First-principles data

r2SCAN+rVV10 predicts that Au5Bi2Sb2 (C2/m) has a resistivity–mean free path product along the worst axis of 22.9 ×10⁻¹⁶ Ω m².